At the PET-MAD-S 1.6 (machine-learned potential) level, TlGaCl3F3 in P1 shows a K0 of 26 GPa. At the DFT (PBEsol) level, AgSiSb in R3m shows a K0 of 48 GPa.